Simulation summary

Task: estimate the r2SCAN-D4//ωB97X-D3(BJ) result for gaseous CH2=CHCN (name: acrylonitrile) (remark: not checked against measurements; more diffuse functions might bind the anion more; the ion is at best metastable).
Answer: VDE of the anion 0.26 eV